Calculated properties

Calculations on S replacing Si near the interface of Si$_3$N$_4$ on Si(001) (depth in Si = 3.3 Å, relative to interface 1) with r²SCAN (remark: one site in one model; the same calculation in HSE06 missed its lab check) yield a transition level above valence band of Si (+2/+1) of 0.63 eV.
With r2SCAN with semicore states, we obtain for a Ga atom (bonded to 4 O at 1.82 to 1.87 Å) (the lower in coupling of 2 such) in non-crystalline Ga$_2$O$_3$ (pristine, quenched model 5) (remark: such values missed their lab check; a learned potential made the glass) a quadrupole coupling C_Q of ⁷¹Ga of 8.8 MHz.
Calculations on the reaction AlH3(N(CH3)3)* → AlH2(N(CH3)3)* + H* on Al-terminated Al3Ti(110) precovered with 7.1 Br per nm² (surface cell area 1.4 nm²) with harmonic transition-state theory on optB88-vdW//rev-vdW-DF2 (remark: the same calculation in rev-vdW-DF2 missed its lab check on clean surfaces' barriers; the layer has a lower arrangement that the search missed; the surface itself rearranges; the layer rearranges into a higher form than its reference, and a lower one may exist; the search may have missed a lower arrangement of the layer; may include a further rebuilding of the surface; may be too fast, as any rise to the separated fragments isn't counted) yield a log10 of the reaction probability per collision from the gas (300 °C, if the layer doesn't block it) of 0.0.
With r2SCAN ΔSCF on r2SCAN+rVV10 geometries, we obtain for an O atom (in C9H17N2O3Zr; bonded to 2 O) of the adsorbed product of the step O-Zr(C5H5)(NMe2)2* + O3 → O-Zr(C5H5)(NMe2)(NMeCH2-OOOH)* (earlier: ZrCp(NMe2)3 binds at O-H and loses NMe2 as HNMe2) on hydroxylated monoclinic ZrO2(-111), with 4.5 bridging OH per nm² (coverage 0.75 per nm²) (remark: its lab check passed, but had no case like this; the product may have lower forms) an initial-state part of the O 1s shift (relative to the substrate's own line) of 4.21 eV.
Calculations on interstitial H near the interface of SiO2 on relaxed Si0.75Ge0.25(001) (d = 0.2 Å from interface 1 into Si$_{0.75}$Ge$_{0.25}$, q = +1: 2 Si neighbours, q = -1: 1 Si neighbours) with r²SCAN (remark: one site in one model; a metastable level in HSE06; the same calculation in HSE06 missed its lab check) yield a transition level above valence band of Si0.75Ge0.25 (+1/0) of 0.66 eV.
Calculations on the gas-phase dissociation AsMe2(tBu) → AsMe2 + tBu with PBE0-D3(BJ)//ωB97X-D3(BJ) (remark: not checked against measurements) yield a bond dissociation energy at 0 K of 2.30 eV.
Calculations on the etch step (*O)2SiF2 + HF(g) → (*O)SiF3 + *OH (HF breaking the Si-O back bond) on OH-covered amorphous SiO$_2$ (4.1 nm⁻²) (one Si at the site coordinated before the step to F at 1.58 and 1.58 Å and O at 1.59 and 1.61 Å, 1.45 nm² simulation cell) with transition-state theory on r2SCAN+rVV10 (remark: this method missed its lab check on barriers; one patch of a glass that a learned potential made; one site of one small amorphous model; the surface is metastable, as it has a lower form) yield a log10 of the rate constant of crossing the barrier in s⁻¹ (from the adsorbed state, 25 °C) of -4.4, a log10 of the rate constant of crossing the barrier in s⁻¹ (from the adsorbed state, 250 °C) of 2.7 and a log10 of the rate constant of crossing the barrier in s⁻¹ (from the adsorbed state, 600 °C) of 6.5.
With r2SCAN+rVV10//rev-vdW-DF2, we obtain for the reaction Sc(Me-amd)Cp2* → Sc(CH3NC(CH3)NCH2)Cp2* + H* on Al/Sc-terminated Al3Sc(111) precovered with 2.0 (Cp) per nm² (2.03 nm² cell, Me-amd: N,N'-dimethylacetamidinate) (remark: the same calculation in rev-vdW-DF2 missed its lab check on clean surfaces' barriers; any barrier to entering the layer is left out) an energy of the transition state relative to the gas-phase reactant of 0.17 eV.
Calculations on the gas-phase dissociative ionization e⁻ + Cr(CO)4(SMe2) → Cr(CO)4 + Me2S⁺ + 2 e⁻ with B2GP-PLYP-D3(BJ)//ωB97X-D3(BJ) (remark: not checked against measurements) yield a thermochemical threshold energy at 0 K of 10.35 eV.
With PBEsol on HSE06 geometries, we obtain for Rh at an interstitial site in monoclinic HfO$_2$ (charge 0, spin 1/2, about C1 symmetry, nucleus: Hf with 7 O at 2.04 to 2.24 Å, 4.05 Å from the atom with the most spin) (remark: this charge is never the stable one) a net spin on the atom (in its Voronoi cell) of 0.008 electrons.
With RPBE//r2SCAN+rVV10, we obtain for the ligand transfer O* + Hacnac → O-H* + acnac* (acnac = 4-iminopent-2-en-2-olate), which hands acnac to a top Al atom (originally bonded to 3 O) on bare amorphous Al2O3 (1.11 nm² cell) (remark: not checked against measurements; one patch of a glass that a learned potential made) an activation barrier (from the adsorbed state) of -0.15 eV, a transition-state energy (relative to the separated reactants) of -0.95 eV, a reverse barrier of 0.37 eV and an overall barrier (largest rise from any state to a later one) of 0.00 eV.
With r²SCAN, we obtain for an O atom (bonded to 3 In; 3.95 Å from the defect) at interstitial H (charge -1; as H on metal; nearest metals In at 1.9 Å, In at 2.0 Å, Zn at 2.5 Å, In at 3.0 Å and In at 3.6 Å) in amorphous 10:1:1 indium-gallium-zinc oxide (remark: such values missed their lab check; a learned potential made the glass; usually not the lowest form at this charge) a quadrupole coupling C_Q of ¹⁷O of 4.92 MHz and a field-gradient asymmetry η of 0.19.